When the gas-phase reaction [BH2(NH2)]2 → 2 BH2(NH2) is calculated with a collision-limit estimate on ωB97M(2)//PBE0-D3(BJ) (remark: not checked against measurements; at the collision or kT/h limit), the log10 of the upper-bound first-order rate constant (s⁻¹) in the high-pressure limit at 300 °C is 13.1 and the log10 of the upper-bound first-order rate constant (s⁻¹) in the high-pressure limit at 400 °C is 13.1. We ran a collision-limit estimate on ωB97M-V//PBE0-D3(BJ) on the gas-phase reaction AlF2Cl → AlF2 + Cl (remark: not checked against measurements) and found that its log10 of the upper-bound first-order rate constant (s⁻¹) in the high-pressure limit at 200 °C is -37.5, its log10 of the upper-bound first-order rate constant (s⁻¹) in the high-pressure limit at 300 °C is -28.0 and its log10 of the upper-bound first-order rate constant (s⁻¹) in the high-pressure limit at 400 °C is -21.4. When the gas-phase reaction NbCl5(py) → NbCl5 + pyridine (py: pyridine) is calculated with a collision-limit estimate on ωB97M-V//PBE0-D3(BJ) (remark: not checked against measurements), the log10 of the upper-bound first-order rate constant (s⁻¹) in the high-pressure limit at 200 °C is 6.5, the log10 of the upper-bound first-order rate constant (s⁻¹) in the high-pressure limit at 300 °C is 8.6 and the log10 of the upper-bound first-order rate constant (s⁻¹) in the high-pressure limit at 400 °C is 10.1. When the gas-phase reaction BeI2 → BeI + I is calculated with a collision-limit estimate on CCSD(T)//PBE0-D3(BJ) (remark: not checked against measurements), the log10 of the upper-bound first-order rate constant (s⁻¹) in the high-pressure limit at 200 °C is -26.1, the log10 of the upper-bound first-order rate constant (s⁻¹) in the high-pressure limit at 300 °C is -18.7 and the log10 of the upper-bound first-order rate constant (s⁻¹) in the high-pressure limit at 400 °C is -13.5. When the gas-phase reaction Sn(OH)2 → Sn(OH) + OH is calculated with a collision-limit estimate on r2SCAN-D4//PBE0-D3(BJ) (remark: not checked against measurements), the log10 of the upper-bound first-order rate constant (s⁻¹) in the high-pressure limit at 200 °C is -26.1, the log10 of the upper-bound first-order rate constant (s⁻¹) in the high-pressure limit at 300 °C is -18.5 and the log10 of the upper-bound first-order rate constant (s⁻¹) in the high-pressure limit at 400 °C is -13.2. We ran a collision-limit estimate on CCSD(T)//PBE0-D3(BJ) on the gas-phase reaction BH2(NEt2) → BH2 + NEt2 (remark: not checked against measurements) and found that its log10 of the upper-bound first-order rate constant (s⁻¹) in the high-pressure limit at 200 °C is -41.2, its log10 of the upper-bound first-order rate constant (s⁻¹) in the high-pressure limit at 300 °C is -30.6 and its log10 of the upper-bound first-order rate constant (s⁻¹) in the high-pressure limit at 400 °C is -23.2. We ran a collision-limit estimate on ωB97M-V//PBE0-D3(BJ) on the gas-phase reaction MoCl2(OH)3 → MoCl(OH)3 + Cl (remark: not checked against measurements) and found that its log10 of the upper-bound first-order rate constant (s⁻¹) in the high-pressure limit at 200 °C is -11.0, its log10 of the upper-bound first-order rate constant (s⁻¹) in the high-pressure limit at 300 °C is -6.2 and its log10 of the upper-bound first-order rate constant (s⁻¹) in the high-pressure limit at 400 °C is -2.8. We ran a collision-limit estimate on CCSD(T)//PBE0-D3(BJ) on the gas-phase reaction [ZnHBr]2 → 2 ZnHBr (remark: not checked against measurements) and found that its log10 of the upper-bound first-order rate constant (s⁻¹) in the high-pressure limit at 200 °C is 8.1, its log10 of the upper-bound first-order rate constant (s⁻¹) in the high-pressure limit at 300 °C is 9.6 and its log10 of the upper-bound first-order rate constant (s⁻¹) in the high-pressure limit at 400 °C is 10.6.